Simulation summary

[DFT-HSE06] 4H-SiC (P63mc), Be on Si's site next to Be on Si's site, 4H polytype, charge -1, spin 1/2, on the hexagonal site of Si and the hexagonal site of Si, about C1 symmetry, nucleus: C with 4 Si at 1.88 to 1.93 Å, 2.96 Å from the atom with the most spin: carbon-13 contact hyperfine coupling = 12.8 MHz, ¹³C anisotropic hyperfine parameter b (A∥ = a + 2b) = 7.09 MHz, Voronoi spin population of the atom = 0.064 electrons, net s-electron spin within the atom's projector augmented-wave sphere = 0.003 electrons, l = 1 component of the spin population in the atom's PAW sphere = 0.039 electrons
[PBEsol on HSE06 geometries] diamond (C), substitutional yttrium, charge 0, spin 1/2, about Cs symmetry, nucleus: C with 4 C at 1.51 to 1.56 Å, 2.19 Å from the atom with the most spin, mean of 2 alike: carbon-13 contact hyperfine coupling = 25.9 MHz, ¹³C anisotropic hyperfine parameter b (A∥ = a + 2b) = 2.74 MHz, Voronoi spin population of the atom = 0.024 electrons